{"compound": "Ir3CaSi7", "space_group": "R-3c", "system": "r²SCAN geometry", "method": "r²SCAN + Boltzmann transport with a constant relaxation time", "remark": "this method missed its lab check on Hall coefficients for a constant mean free path", "ordinary low-field Hall coefficient RH for B ∥ a at 295 K (negative for electrons) [×10⁻¹⁰ m³/C]": 4.61, "normal Hall coefficient at 295 K in a weak magnetic field parallel to c (negative for n-type conduction) [×10⁻¹⁰ m³/C]": 8.14, "directional mean of the ordinary Hall coefficient for ωcτ ≪ 1 at 295 K (RH < 0 for electrons) [×10⁻¹⁰ m³/C]": 5.79}
{"compound": "Sc-substituted rutile TiO2 (8-f.u. supercell, 2 Sc_Ti, 1 oxygen vacancy)", "system": "single-domain (101) thin film coherent with RuO2, at 0 K and constant strain, energetically preferred among sampled configurations, P1 structure, axes of the rutile parent cell", "method": "DFT-LDA", "remark": "the same calculation in r2SCAN+rVV10 missed its lab check; undoped rutile TiO2 comes out much too soft", "⟨εs⟩": 37.1, "through-thickness static relative permittivity": 42.3, "static εr (E ∥ a)": 37.3, "b-axis static k value": 34.7, "static dielectric tensor component εcc": 39.3}
{"compound": "fluorinated monoclinic HfO2(-111), with 18.3 F per nm²", "system": "reaction HfBr2* + F* + HBr(g) → HfBr3* + HF(g) at a top Hf atom (originally bonded to already come out onto the surface, 6.3 Å from its site, and has 6 F), in a rebuilt form of the surface, 1.31 nm² cell", "method": "RPBE//r²SCAN+rVV10", "remark": "not checked against measurements; the surface has many rebuilt forms, and lower ones may exist; the surface is metastable, as it has a lower form", "energy of reaction for ligand uptake [eV]": 0.38}
{"compound": "hydroxylated (0001) surface of α-Al2O3 with a bridging OH density of 15.3 nm⁻²", "system": "Si atom (bonded to 4 F, and to O of the surface) of intact adsorbed SiF4, adsorption density 0.73 nm⁻²", "method": "HSE06 ΔSCF on r²SCAN+rVV10 geometries", "remark": "its lab check passed, but had no case like this; a bond of the surface opens", "binding energy Eb of the silicon 2p3/2 level with respect to the vacuum level of the surface without adsorbates (calibrated to one measured line) [eV]": 108.41}
{"compound": "clean Ru(0001) slab relative to AlN(0001) with NH3 on one quarter of the topmost Al atoms and NH2 on all the others", "system": "initial uptake of tricarbonyl(trimethylenemethane)ruthenium after the inhibitor acetic acid (100 Pa; a layer with a one-molecule gap in each cell wherever it stays), precursor pressure of 10 Pa", "method": "transition-state theory on rev-vdW-DF2//r²SCAN+rVV10 (no better than guessing on published processes)", "remark": "this method missed its lab check on sticking probabilities; first steps on ideal surfaces, not a film's selectivity; this approach missed its lab check on selectivity; uptake on AlN may be too low; uptake on Ru(0001) is rough", "orders of magnitude by which uptake on Ru(0001) is faster than on AlN at 150 °C": -6.1, "orders of magnitude by which uptake on Ru(0001) is faster than on AlN at 250 °C": -5.2, "orders of magnitude by which uptake on Ru(0001) is faster than on AlN at 350 °C": -4.6}
{"compound": "the gas-phase ion-pair formation e⁻ + RuOBr4 → RuBr4⁺ + O⁻ + e⁻", "method": "r²SCAN-D4//ωB97X-D3(BJ)", "remark": "not checked against measurements", "Eth (thermochemical, 0 K) [eV]": 10.80}
{"compound": "aqueous reaction with reactants H2O and GeCl2(OH)(OGeH3) and products GeH3(OH) and GeCl2(OH)2", "system": "undissociated species, c = 1 mol/L, pure H2O as implicit solvent only", "method": "ωB97M-V/C-PCM//B3LYP-D4", "remark": "checked against only a few measurements", "change in Gibbs energy on reaction at 25 °C [kJ/mol]": 0.9}
{"compound": "CoCp2 adsorbed on a free monolayer of MoS2", "system": "coverage 0.72 per nm², intact", "method": "HSE06-D3//r²SCAN+rVV10", "remark": "not checked against measurements; the program warned about an electronic state; the gap nearly closes, so it's sensitive to the cell and method", "binding energy to the surface (negative if bound) [eV]": -0.66}
{"compound": "C2O4²⁻(aq)", "system": "singlet; ligand, in any protonation state: oxalate", "method": "ωB97M-V/SMD//B3LYP-D4 with no outer waters", "ε_HOMO [eV]": -8.676, "LUMO energy level (E_LUMO, potentially a diffuse state) [eV]": 1.176, "implicit-solvent free energy of solvation [kJ/mol]": -932.7, "dipole moment relative to the centre of mass [D]": 0.00}
{"compound": "m-HfO2 (P21/c) with Zr on 25% of cation sites, dopants filling adjacent cation planes in turn normal to the polar-phase b axis", "system": "no applied stress or strain, modeled with a Hf24Zr8O64 cell", "method": "r²SCAN+rVV10", "average transverse effective charge Z*T of Zr [e]": 5.21, "average transverse effective charge Z*T of Hf [e]": 5.17, "average transverse effective charge Z*T of O [e]": -2.59}
{"compound": "amorphous oxide of In and Ga in the atomic ratio 1:2", "system": "O atom (bonded to 3 Ga; 3.92 Å from the defect) at interstitial H (charge +1; as a hydroxyl; nearest metals Ga at 2.4 Å, Ga at 2.5 Å, In at 2.6 Å, In at 2.9 Å and In at 3.1 Å)", "method": "DFT (r2SCAN)", "remark": "not checked against measurements; a learned potential made the glass; without the cell's charged background, about 0.2 eV higher per unit of positive charge; with the core hole its sign may differ", "initial-state chemical shift of the O 1s binding energy from its mean in the defect-free film [eV]": 0.03, "initial-state oxygen 1s core-electron binding energy minus that of the same atom without the defect [eV]": 0.08}
{"compound": "scission of surface-bound CHCC into surface-bound CH and C2 on Ru(10-15)", "method": "RPBE//rev-vdW-DF2", "remark": "not checked against measurements", "ΔE_rxn (species adsorbed separately) [eV]": -0.44}